First-principles data

Task: estimate the r²SCAN result for SmRhPb (space group P-62m) (remark: 4f moments left out).
Answer: magnetic moment 0.0 μB per atom

Q: What does r²SCAN give for berlinite (AlPO4) (space group P3121)?
A: The magnetic moment is 0.0 μB per atom.

Task: estimate the PBE result for YCuAl3 (space group I4mm).
Answer: magnetic moment 0.0 μB per atom

Q: What does PBE give for tetragonal Ba2GdTaO6?
A: The magnetic moment is 0.7 μB per atom.

Task: estimate the r2SCAN+rVV10 result for TiTaTe4 (space group P2/m, monoclinic).
Answer: magnetic moment 0.0 μB per atom

Task: estimate the r2SCAN+U result for Mn2GeO4 (space group Pbam).
Answer: magnetic moment 0.0 μB per atom

Task: estimate the r²SCAN result for Sc6ZnGa (space group Fm-3m).
Answer: magnetic moment 0.4 μB per atom

Task: estimate the r2SCAN+U result for MnPd2F6 (space group P312, trigonal).
Answer: magnetic moment 0.0 μB per atom